With MACE-MPA-0 (machine-learned potential), we obtain for MoCrN [P4/nmm] an elastic modulus C<sub>44</sub> of 65.81 GPa, a Poisson's ratio from the Hill-averaged bulk and shear moduli of 0.351, a longitudinal wave velocity of the polycrystalline aggregate of 6.869 km/s, a S-wave velocity of the polycrystalline material of 3.293 km/s and an elastic Debye temperature θ<sub>D</sub> of 498.2 K.
With MACE-MPA-0 (machine-learned potential), we obtain for tetragonal yttrium dicarbide (remark: without LO-TO splitting) an ω<sub>max</sub>(Γ) of 1647 cm^-1.
Calculations on CdZnPbGeO<sub>6</sub> [R3] with DFT (PBEsol) yield a density ρ of 7.748 g/cm^3, an average nearest-neighbor distance of 1.989 Å, an a of 5.373 Å, a c-axis lattice parameter of 14.24 Å and an average nearest-neighbor distance at the 6-coordinate Pb site of 2.193 Å.
With DFT (PBEsol), we obtain for cubic perovskite calcium hafnium oxide [Pm-3m] a m<sub>e</sub>* of 0.50 mₑ.